LDA on r2SCAN+rVV10 geometries run on free-standing HfO2 slab (parent phase: non-polar orthorhombic Pbcn, orientation: (111), cation layers: 5), indexed on a 4.9 × 5.7 × 5.2 Å cell, with 2 H2O taken up on each face per 48 Å² cell (remark: not checked against measurements; sensitive to the arrangement of H) finished: magnitude of the vacuum-level step across the film = 0.00 eV
HSE06 on r2SCAN+rVV10 geometries run on a free-standing (010) film of 6 cation layers cut from monoclinic (P21/c) ZrO2, with 4 H2O taken up on each face per 27 Å² cell (remark: not checked against measurements; some molecules are loosely bound and turn easily; sensitive to the arrangement of H) finished: magnitude of the vacuum-level step across the film = 0.02 eV, IP − IP_bare (each from the bulk valence band edge and averaged over both faces) = -1.20 eV
r2SCAN+rVV10 run on vacuum-separated Hf0.5Zr0.5O2 (010) slab containing 6 cation planes and constructed from the non-centrosymmetric orthorhombic structure (space group Pca2_1), polar axis c, Hf and Zr in alternate planes, with 1 HCl taken up on each face per 27 Å² cell (remark: not checked against measurements; sensitive to the arrangement of H) finished: magnitude of the vacuum-level step across the film = 0.00 eV, IP − IP_bare (each from the bulk valence band edge and averaged over both faces) = 0.55 eV